Calculated properties

* barium dihydride in Pnma, No. 62: r²SCAN+rVV10 calculated density 4.25 g cm⁻³, formation energy with respect to competing phases -239 meV atom⁻¹, E_coh 2.96 eV per atom; vs measured: density 4.16 g/cm³
* ordered Rb0.25Li0.75F in P-62c, No. 190: r2SCAN calculated density 2.61 g cm⁻³, formation energy with respect to competing phases 50 meV atom⁻¹, E_coh 4.17 eV per atom
* LiIn3Bi in R3m: r²SCAN+rVV10 calculated density 6.10 g cm⁻³, formation energy with respect to competing phases 72 meV atom⁻¹, E_coh 2.53 eV per atom, electronic DOS g(EF) 0.28 per eV per atom
* Cu6S5 in R-3, No. 148: r2SCAN calculated density 4.86 g cm⁻³, E_coh 3.51 eV per atom, electronic DOS g(EF) 0.762 per eV per atom
* Li2PdCu in Immm: r2SCAN calculated density 5.83 g cm⁻³, formation energy with respect to competing phases 28 meV atom⁻¹, electronic DOS g(EF) 0.25 per eV per atom
* Ni7Ga5 in Immm: r2SCAN calculated density 9.00 g cm⁻³, formation energy with respect to competing phases 43 meV atom⁻¹, E_coh 4.23 eV per atom, electronic DOS g(EF) 0.58 per eV per atom
* stannic pyrophosphate in R-3, No. 148: r²SCAN+rVV10 calculated density 3.58 g cm⁻³, formation energy with respect to competing phases 7 meV atom⁻¹, E_coh 5.32 eV per atom
* ordered Mg0.25Cd0.75 in Imm2, No. 44: r2SCAN calculated density 7.06 g cm⁻³, E_coh 1.27 eV per atom, electronic DOS g(EF) 0.30 per eV per atom
* avogadrite (KBF4) in Pnma: r²SCAN+rVV10 calculated density 2.69 g cm⁻³, formation energy with respect to competing phases -287 meV atom⁻¹, E_coh 5.08 eV per atom; vs measured: density 2.55 g/cm³ (298 K)
* Ba2AlSbO6 in Fm-3m, No. 225: r2SCAN calculated density 6.81 g cm⁻³, formation energy with respect to competing phases 14 meV atom⁻¹, E_coh 5.43 eV per atom
* cesium tetrafluoroantimonate in P21, No. 4: r2SCAN calculated density 4.16 g cm⁻³, formation energy with respect to competing phases 29 meV atom⁻¹, E_coh 3.84 eV per atom
* Li9B3Sb2 in C2/m, No. 12: r2SCAN calculated density 2.66 g cm⁻³, formation energy with respect to competing phases 53 meV atom⁻¹, E_coh 3.17 eV per atom, electronic DOS g(EF) 0.07 per eV per atom
* β-hafnium nitride bromide: rev-vdW-DF2 calculated density 8.17 g cm⁻³, formation energy with respect to competing phases -147 meV atom⁻¹
* (HF)4(ClF) in Cm, No. 8: r²SCAN+D4 calculated density 1.93 g cm⁻³, formation energy with respect to competing phases 34 meV atom⁻¹
* NbGaAl2 in I4/mmm, No. 139: r2SCAN calculated density 5.70 g cm⁻³, E_coh 4.58 eV per atom, electronic DOS g(EF) 0.088 per eV per atom
* Rb2H in R-3m: r²SCAN+rVV10 calculated density 2.19 g cm⁻³, formation energy with respect to competing phases 69 meV atom⁻¹, E_coh 1.45 eV per atom, electronic DOS g(EF) 0.31 per eV per atom
* La4Ga3 in I-43d, No. 220: r2SCAN calculated density 6.13 g cm⁻³, formation energy with respect to competing phases 78 meV atom⁻¹, E_coh 4.00 eV per atom, electronic DOS g(EF) 0.86 per eV per atom
* BaNiSi in Pnma, No. 62: r²SCAN+rVV10 calculated density 5.12 g cm⁻³, formation energy with respect to competing phases 6 meV atom⁻¹, E_coh 4.51 eV per atom, electronic DOS g(EF) 0.62 per eV per atom
* K5La4Si4O16F in I-4, No. 82: r2SCAN calculated density 4.36 g cm⁻³, formation energy with respect to competing phases -13 meV atom⁻¹, E_coh 6.02 eV per atom
* Li2Y3O5 in C2/m, No. 12: PBEsol calculated density 4.82 g cm⁻³, electronic DOS g(EF) 0.18 per eV per atom
* Li2In3 in Cmmm, No. 65: r2SCAN calculated density 5.60 g cm⁻³, E_coh 2.34 eV per atom, electronic DOS g(EF) 0.348 per eV per atom
* Sn2(BO3)Cl in P321, No. 150: r2SCAN calculated density 4.32 g cm⁻³, formation energy with respect to competing phases 14 meV atom⁻¹, E_coh 4.97 eV per atom
* Rb3ReN3 in C2/m, No. 12: r2SCAN calculated density 5.26 g cm⁻³, formation energy with respect to competing phases -22 meV atom⁻¹, E_coh 3.88 eV per atom
* MoTc3Al2B4 in Cmcm: r2SCAN calculated density 7.78 g cm⁻³, formation energy with respect to competing phases -19 meV atom⁻¹, E_coh 6.16 eV per atom, electronic DOS g(EF) 0.30 per eV per atom